Calculated properties

When Ga$_{2}$AlNAs$_{2}$ (#8) is calculated with vdW-DF-cx, the near-Fermi-level density of states (DOS, window half-width ≈ 0.2 eV) is 0.030 states/eV per atom. We ran DFT (PBE) on MnNi$_{2}$Au (#25) and found that its near-Fermi-level density of states (DOS, window half-width ≈ 0.2 eV) is 0.930 states/eV per atom, its average electron speed at the Fermi level is 2.440 10⁵ m/s, its spin polarisation of the electronic states near the Fermi level is -53.32 % and its maximum spin magnetic moment on a single atom is 3.584 μ_B. When TiFePtNi (#47) is calculated with r²SCAN+rVV10 (remark: doubtful), the near-Fermi-level density of states (DOS, window half-width ≈ 0.2 eV) is 0.377 states/eV per atom, the average electron speed at the Fermi level is 3.710 10⁵ m/s, the spin polarisation of the electronic states near the Fermi level is -76.33 % and the maximum spin magnetic moment on a single atom is 2.605 μ_B. When Co$_{3}$Ag (#187) is calculated with DFT (PBE), the near-Fermi-level density of states (DOS, window half-width ≈ 0.2 eV) is 0.946 states/eV per atom, the average electron speed at the Fermi level is 2.914 10⁵ m/s, the spin polarisation of the electronic states near the Fermi level is -65.63 % and the maximum spin magnetic moment on a single atom is 1.693 μ_B. When HfTi3 (Imm2) (+2.4% uniaxial strain along [100]) is calculated with DFT (r2SCAN), the near-Fermi-level density of states (DOS, window half-width ≈ 0.2 eV) is 0.946 states/eV per atom and the average electron speed at the Fermi level is 2.975 10⁵ m/s. When ZnPb$_{2}$ (#140) (on the lattice of ZnIn2) is calculated with DFT-LDA, the near-Fermi-level density of states (DOS, window half-width ≈ 0.2 eV) is 0.392 states/eV per atom. We ran DFT (PBEsol) on WTaSeTe$_{3}$ (#156) and found that its near-Fermi-level density of states (DOS, window half-width ≈ 0.2 eV) is 0.633 states/eV per atom. When Ti$_{3}$PtSi$_{4}$ (#6) (-1% biaxial strain in the (001) plane) is calculated with DFT (PBE), the near-Fermi-level density of states (DOS, window half-width ≈ 0.2 eV) is 0.608 states/eV per atom. We ran DFT (r2SCAN) on Mg$_{6}$Zn$_{2}$CN (#123) (+0.8% biaxial strain in the (100) plane) and found that its near-Fermi-level density of states (DOS, window half-width ≈ 0.2 eV) is 0.320 states/eV per atom. When ordered NiSi$_{0.25}$Ge$_{0.75}$ (#6) (-2.4% biaxial strain in the (100) plane, other dimensions held) is calculated with DFT-LDA, the near-Fermi-level density of states (DOS, window half-width ≈ 0.2 eV) is 0.270 states/eV per atom, the ΔE vs. the undeformed cell is 17.34 meV per atom and the ⟨σ$_{∥}$⟩ (tension positive) is -9.934 GPa. When TeSe (#123) (-2.25% uniaxial strain along [110], other dimensions held) is calculated with LDA (VWN), the near-Fermi-level density of states (DOS, window half-width ≈ 0.2 eV) is 0.521 states/eV per atom and the average electron speed at the Fermi level is 14.37 10⁵ m/s. When Ag$_{3}$CdNiSe$_{4}$ (#215) (-0.5% uniaxial strain along [001]) is calculated with DFT (PBE), the near-Fermi-level density of states (DOS, window half-width ≈ 0.2 eV) is 0.706 states/eV per atom, the spin polarisation of the electronic states near the Fermi level is 6.15 %, the maximum spin magnetic moment on a single atom is 0.670 μ_B, the ΔE vs. the undeformed cell is 0.043 meV per atom and the longitudinal stress in uniaxial tension (+) or compression (−) is -0.080 GPa. We ran RPBE on Cu3Ag3Sn2 (P4mm) and found that its near-Fermi-level density of states (DOS, window half-width ≈ 0.2 eV) is 0.297 states/eV per atom. When L12 Pt$_{3}$Sn (#221) is calculated with PBEsol+SOC, the near-Fermi-level density of states (DOS, window half-width ≈ 0.2 eV) is 0.289 states/eV per atom and the average electron speed at the Fermi level is 2.575 10⁵ m/s. We ran SCAN on perovskite SrVO$_{3}$ (-1.5% biaxial strain in the (110) plane) and found that its near-Fermi-level density of states (DOS, window half-width ≈ 0.2 eV) is 0.286 states/eV per atom. When hcp Ti (+2.4% biaxial strain in the (0001) plane) is calculated with DFT (r2SCAN), the near-Fermi-level density of states (DOS, window half-width ≈ 0.2 eV) is 0.848 states/eV per atom and the average electron speed at the Fermi level is 3.356 10⁵ m/s.